SnCdS2 (space group P-3m1) by PET-MAD-S 1.6 (machine-learned potential) -> shear modulus (Hill average) 25.19 GPa, Young's modulus (Hill average) 66.75 GPa, elastic constant C11 91.46 GPa, elastic constant C12 42.12 GPa, elastic constant C13 44.55 GPa, elastic constant C33 137.3 GPa
Sb3AsNb4O16 (space group P1) by DFT-PBEsol -> shear modulus (Hill average) 28.72 GPa, Young's modulus (Hill average) 74.81 GPa, Poisson's ratio (Hill average) 0.302, longitudinal speed of sound in a polycrystal 4.296 km/s, transverse speed of sound in a polycrystal 2.286 km/s